DFT results

crystal & case & method & remark & result \\
\hline
amorphous In-Ga oxide (In:Ga = 1:5) & Ga atom (bonded to 5 O; to 4 O without the defect; 3.67 Å from the defect) at an O vacancy holding one H (charge +1; as H on metal; the missing O was bonded to 1 In and 2 Ga; nearest metals Ga at 1.8 Å, In at 2.3 Å, Ga at 3.0 Å, Ga at 3.6 Å and Ga at 3.7 Å) & r2SCAN meta-GGA & such values missed their lab check; a learned potential made the glass; includes a lasting rearrangement of the glass & quadrupole coupling C_Q of ⁷¹Ga -13.6 MHz; field-gradient asymmetry η 0.76 \\
amorphous In-Ga oxide (In:Ga = 1:2) & Ga atom (neighbours O at 1.85, 1.96, 2.03 and 2.04 Å; H at 1.75 Å; nearest metal Ga at 2.94 Å; 1.75 Å from the defect) at an O vacancy holding two H (charge +2; as one H on metal and a hydroxyl; the missing O was bonded to 1 In and 2 Ga; nearest metals Ga at 1.9 Å, In at 2.2 Å, Ga at 2.5 Å, Ga at 2.8 Å and Ga at 3.6 Å) & r2SCAN meta-GGA & such values missed their lab check; a learned potential made the glass & quadrupole coupling C_Q of ⁷¹Ga 21.4 MHz; field-gradient asymmetry η 0.73 \\
amorphous indium gallium zinc oxide with an atomic ratio of In:Ga:Zn = 1:4:1 & Ga atom (bonded to 4 O at 1.80 to 1.87 Å) (the lower in coupling of 2 such), non-defective cell, melt-quench realization 6 & HSE06 on r2SCAN geometries & such values missed their lab check; a learned potential made the glass; the sign means little, as η is near 1 & quadrupole coupling C_Q of ⁷¹Ga 16.5 MHz \\
Ga-Zn-O in the amorphous phase (Ga:Zn at. ratio 5:1) & Ga atom (bonded to 4 O; 3.79 Å from the defect) at an O vacancy holding one H (charge +1; as H on metal; the missing O was bonded to 3 Ga; nearest metals Ga at 1.9 Å, Ga at 2.0 Å, Ga at 2.3 Å, Ga at 3.4 Å and Ga at 3.4 Å) & HSE06 on r2SCAN geometries & such values missed their lab check; a learned potential made the glass & quadrupole coupling C_Q of ⁷¹Ga 8.4 MHz \\
amorphous indium gallium zinc oxide with an atomic ratio of In:Ga:Zn = 3:2:1 & Ga atom (bonded to 5 O at 1.84 to 2.09 Å), non-defective cell, melt-quench realization 8 & r2SCAN meta-GGA & such values missed their lab check; a learned potential made the glass; the sign means little, as η is near 1 & quadrupole coupling C_Q of ⁷¹Ga 17.1 MHz; field-gradient asymmetry η 0.90 \\
amorphous indium gallium zinc oxide with an atomic ratio of In:Ga:Zn = 5:1:3 & Ga atom (bonded to 4 O; 3.44 Å from the defect) at interstitial H (charge -1; as H on metal; nearest metals In at 2.0 Å, In at 2.0 Å, Zn at 2.6 Å, Zn at 3.0 Å and Ga at 3.2 Å) & LAK on r2SCAN geometries & such values missed their lab check; a learned potential made the glass; usually not the lowest form at this charge & quadrupole coupling C_Q of ⁷¹Ga -7.4 MHz \\
Ga-Zn-O in the amorphous phase (Ga:Zn at. ratio 2:1) & Ga atom (bonded to 4 O; 2.44 Å from the defect) at an O vacancy holding two H (charge +2; as one H on metal and a hydroxyl; the missing O was bonded to 2 Ga and 1 Zn; nearest metals Ga at 1.8 Å, Ga at 1.9 Å, Zn at 3.2 Å, Ga at 3.4 Å and Ga at 3.5 Å) & HSE06 on r2SCAN geometries & such values missed their lab check; a learned potential made the glass & quadrupole coupling C_Q of ⁷¹Ga 14.4 MHz \\
amorphous In-Ga-Zn oxide (In:Ga:Zn = 2:3:1) & Ga atom (neighbours O at 1.81, 1.83, 1.83 and 1.84 Å; nearest metal In at 2.94 Å; 3.94 Å from the defect) at an O vacancy (charge +2; the missing O was bonded to 1 In and 2 Ga; nearest metals Ga at 2.2 Å, In at 2.2 Å, Ga at 2.8 Å, Zn at 3.0 Å and In at 3.1 Å) & r2SCAN meta-GGA & such values missed their lab check; a learned potential made the glass & quadrupole coupling C_Q of ⁷¹Ga -15.2 MHz; field-gradient asymmetry η 0.53 \\
Ga$_{2}$O$_{3}$ with an amorphous structure & Ga atom (neighbours O at 1.93, 1.96, 1.96, 2.01 and 2.23 Å; H at 1.64 Å; nearest metal Ga at 2.90 Å; 1.64 Å from the defect) at interstitial H (charge -1; as H on metal; nearest metals Ga at 1.6 Å, Ga at 2.0 Å, Ga at 2.7 Å, Ga at 2.9 Å and Ga at 2.9 Å) & LAK on r2SCAN geometries & such values missed their lab check; a learned potential made the glass; usually not the lowest form at this charge & quadrupole coupling C_Q of ⁷¹Ga 23.7 MHz; field-gradient asymmetry η 0.83 \\
Ga-Zn-O in the amorphous phase (Ga:Zn at. ratio 1:5) & Ga atom (bonded to 4 O; 1.84 Å from the defect) at an O vacancy (charge +2; the missing O was bonded to 1 Ga and 2 Zn; nearest metals Ga at 1.8 Å, Zn at 2.1 Å, Zn at 2.5 Å, Zn at 3.2 Å and Zn at 3.6 Å) & HSE06 on r2SCAN geometries & such values missed their lab check; a learned potential made the glass & quadrupole coupling C_Q of ⁷¹Ga 20.3 MHz \\
amorphous indium gallium zinc oxide with an atomic ratio of In:Ga:Zn = 1:2:1 & Ga atom (bonded to 4 O; 2.46 Å from the defect) at interstitial H (charge +1; as a hydroxyl; nearest metals Ga at 2.5 Å, In at 2.7 Å, In at 3.0 Å, Zn at 3.0 Å and Ga at 3.1 Å) & HSE06 on r2SCAN geometries & such values missed their lab check; a learned potential made the glass & quadrupole coupling C_Q of ⁷¹Ga 11.2 MHz \\
amorphous indium gallium zinc oxide with an atomic ratio of In:Ga:Zn = 1:1:2 & Ga atom (bonded to 4 O and 1 H; to 5 O without the defect; 2.02 Å from the defect) at an O vacancy with one H 3.1 Å away (charge -1; as H on metal; the missing O was bonded to 1 In, 1 Ga and 2 Zn; the metals nearest to the vacant site are In at 1.7 Å, In at 2.1 Å, Zn at 2.2 Å, Ga at 2.7 Å and Zn at 3.2 Å) & LAK on r2SCAN geometries & such values missed their lab check; a learned potential made the glass; metals trap two of the electrons, and in HSE06 such forms are almost never as stable as charge +1; includes a lasting rearrangement of the glass & quadrupole coupling C_Q of ⁷¹Ga -28.9 MHz \\
Ga-Zn-O in the amorphous phase (Ga:Zn at. ratio 1:1) & Ga atom (with a share of the trapped electrons; neighbours O at 1.93, 1.93 and 1.96 Å; nearest metal Zn at 2.38 Å; 4.32 Å from the defect) at interstitial H (charge -1; as a hydroxyl; nearest metals Ga at 2.3 Å, Zn at 2.4 Å, Zn at 2.6 Å, Zn at 2.7 Å and Zn at 2.9 Å) & LAK on r2SCAN geometries & such values missed their lab check; a learned potential made the glass; metals trap two of the electrons & quadrupole coupling C_Q of ⁷¹Ga -26.7 MHz; field-gradient asymmetry η 0.69 \\
amorphous In-Ga oxide (In:Ga = 3:1) & Ga atom (bonded to 4 O at 1.83 to 1.92 Å), defect-free, quenched sample 6 & r2SCAN meta-GGA & such values missed their lab check; a learned potential made the glass & quadrupole coupling C_Q of ⁷¹Ga 15.5 MHz; field-gradient asymmetry η 0.56 \\
amorphous indium gallium zinc oxide with an atomic ratio of In:Ga:Zn = 2:1:1 & Ga atom (bonded to 5 O; to 4 O without the defect; 3.22 Å from the defect) at an O vacancy (charge +2; the missing O was bonded to 1 In, 2 Ga and 1 Zn; nearest metals In at 1.9 Å, Ga at 2.2 Å, Zn at 2.2 Å, Ga at 2.3 Å and Zn at 2.9 Å) & LAK on r2SCAN geometries & such values missed their lab check; a learned potential made the glass & quadrupole coupling C_Q of ⁷¹Ga -15.4 MHz \\
amorphous Ga-Zn oxide (Ga:Zn = 1:2) & Ga atom (bonded to 4 O; to 5 O without the defect; 2.37 Å from the defect) at an O vacancy holding one H (charge +1; as H on metal; the missing O was bonded to 2 Ga and 1 Zn; nearest metals Ga at 2.1 Å, Zn at 2.3 Å, Ga at 2.4 Å, Ga at 3.0 Å and Zn at 3.2 Å) & LAK on r2SCAN geometries & such values missed their lab check; a learned potential made the glass; includes a lasting rearrangement of the glass & quadrupole coupling C_Q of ⁷¹Ga 31.7 MHz \\
amorphous indium gallium zinc oxide with an atomic ratio of In:Ga:Zn = 1:3:2 & Ga atom (with a share of the trapped electrons; neighbours O at 1.84, 1.90 and 2.18 Å; H at 1.84 Å; nearest metal Ga at 2.38 Å; 1.49 Å from the defect) at an O vacancy holding one H (charge -1; as H on metal; the missing O was bonded to 2 Ga and 1 Zn; nearest metals Ga at 1.5 Å, Ga at 1.7 Å, Zn at 2.3 Å, Ga at 3.2 Å and Ga at 3.3 Å) & LAK on r2SCAN geometries & such values missed their lab check; a learned potential made the glass; metals trap two of the electrons, and in HSE06 such forms are almost never as stable as charge +1; the sign means little, as η is near 1 & quadrupole coupling C_Q of ⁷¹Ga -22.5 MHz; field-gradient asymmetry η 0.90 \\
In-Ga-O in the amorphous phase (In:Ga at. ratio 1:1) & Ga atom (bonded to 4 O; 3.66 Å from the defect) at an O vacancy (charge 0; the missing O was bonded to 2 In and 2 Ga; nearest metals In at 2.0 Å, Ga at 2.0 Å, Ga at 2.4 Å, In at 2.9 Å and In at 3.4 Å) & HSE06 on r2SCAN geometries & such values missed their lab check; a learned potential made the glass & quadrupole coupling C_Q of ⁷¹Ga -21.3 MHz \\
amorphous indium gallium zinc oxide with an atomic ratio of In:Ga:Zn = 10:1:1 & Ga atom (with a share of the trapped electrons; neighbours O at 1.88, 1.89 and 1.89 Å; nearest metal In at 2.75 Å; 1.5 Å from the defect) at an O vacancy (charge 0; the missing O was bonded to 2 In and 1 Ga; nearest metals Ga at 1.5 Å, In at 1.6 Å, In at 2.3 Å, In at 3.2 Å and In at 3.5 Å) & r2SCAN meta-GGA & such values missed their lab check; a learned potential made the glass & quadrupole coupling C_Q of ⁷¹Ga -8.2 MHz; field-gradient asymmetry η 0.69 \\
In-Ga-O in the amorphous phase (In:Ga at. ratio 2:1) & Ga atom (with a share of the trapped electrons; neighbours O at 1.90, 2.00 and 2.06 Å; H at 1.79 Å; nearest metal In at 2.75 Å; 1.5 Å from the defect) at an O vacancy holding one H (charge -1; as H on metal; the missing O was bonded to 2 In and 1 Ga; nearest metals Ga at 1.5 Å, In at 2.0 Å, In at 2.6 Å, In at 3.2 Å and Ga at 3.2 Å) & LAK on r2SCAN geometries & such values missed their lab check; a learned potential made the glass; it may ionize in a larger cell; metals trap two of the electrons, and in HSE06 such forms are almost never as stable as charge +1 & quadrupole coupling C_Q of ⁷¹Ga -13.6 MHz; field-gradient asymmetry η 0.37 \\
amorphous indium gallium zinc oxide with an atomic ratio of In:Ga:Zn = 4:1:1 & Ga atom (bonded to 4 O; 3.91 Å from the defect) at interstitial H (charge -1; as H on metal; nearest metals Zn at 1.6 Å, In at 2.4 Å, Ga at 2.9 Å, In at 3.0 Å and In at 3.0 Å) & LAK on r2SCAN geometries & such values missed their lab check; a learned potential made the glass; usually not the lowest form at this charge & quadrupole coupling C_Q of ⁷¹Ga -16.6 MHz \\
amorphous InGaZnO4 (cooled at 3 K/ps) & Ga atom (bonded to 5 O; to 4 O without the defect; 2.50 Å from the defect) at an O vacancy (charge +2; the missing O was bonded to 2 In and 1 Ga; nearest metals In at 2.0 Å, Ga at 2.1 Å, Ga at 2.5 Å, In at 2.7 Å and Ga at 3.3 Å) & HSE06 on r2SCAN geometries & such values missed their lab check; a learned potential made the glass; the sign means little, as η is near 1 & quadrupole coupling C_Q of ⁷¹Ga 18.1 MHz \\